Calculated properties

Formula  Symmetry  System  Functional  Remark  Result  experiment
rhombohedral Sn4SiGe5  #160  -  DFT-r2SCAN  -  formation energy from the elements 0.10 eV/atom  -
cubic Cu3GeN  #221  -  DFT-PBEsol  without LO-TO splitting  highest phonon wavenumber at q = 0 (without LO–TO splitting) 483 cm^-1  -
Hf3Mn2In  Cmmm  -  optPBE-vdW  -  bulk modulus B_0 138 GPa  -
trigonal ZnO  #156  -  DD-RSH-CAM  -  calculated VBM–CBM gap 3.78 eV  ZnO (P63mc): band gap = 3.2 eV (bulk)
Cu4Zn2Sn2Se7S  P1  at 3 GPa  DFT-r2SCAN  -  a-axis lattice constant 6.513 Å; lattice parameter b 6.816 Å; unit cell dimension c 7.838 Å; density ρ 5.761 g/cm³; average nearest-neighbour interatomic distance 2.360 Å; minimum first-shell distance around Zn 2.335 Å  -
Ir7In  Fm-3m  -  PBEsol+SOC  -  density of states within about 0.2 eV of the Fermi energy 0.824 states/eV per atom  -
orthorhombic In2Al2N3As  #35  -  DFT-r2SCAN  -  calculated VBM–CBM gap 0.00 eV  -
trigonal NbTiMo4  #156  -  r2SCAN+SOC  doubtful: the average over energy may be far from the value at the Fermi level itself, and can even change the other way  density of states within about 0.2 eV of the Fermi energy 0.769 states/eV per atom  -
trigonal Mg2Y2LuIn  #164  +0.75% (0001) biaxial strain  DFT-r2SCAN  -  a-axis lattice constant 5.339 Å; unit cell dimension c 6.482 Å; density ρ 5.357 g/cm³; average nearest-neighbour interatomic distance 3.168 Å; minimum first-shell distance around Mg 3.132 Å; maximum first-shell Mg–neighbour separation r_max 3.805 Å  -
LaTi5Al4  P4/mmm  -  DFT-HSE06  doubtful: it includes the strain energy of another functional's geometry  formation energy from the elements -0.14 eV/atom  -
KGaSiSeS3  P1  -  HLE17  doubtful  directionally averaged hole effective mass (harmonic mean) 3.365 mₑ  -
tetragonal RbLi2VO4  #121  -  BLYP  -  effective mass of electrons 3.73 mₑ  -
orthorhombic CuInSSe  #24  -2.25% strain applied along the [001] axis  DFT (LDA)  -  E(ε) − E(0) 1.509 meV/atom; uniaxial stress (+ tensile, − compressive) -0.957 GPa  -
cubic MgPtSn  #216  -  MS1  -  density of states within about 0.2 eV of the Fermi energy 0.418 states/eV per atom; average electron speed at the Fermi level 9.826 10⁵ m/s  -
PbSi2CGe2  P3m1  +2% biaxial strain in the (11-20) plane  PBEsol+D3(BJ)  -  calculated VBM–CBM gap 0.00 eV  -
MgHgS2  Pmmn  -  DFT-HSE06  doubtful: it includes the strain energy of another functional's geometry  formation energy from the elements -0.73 eV/atom  -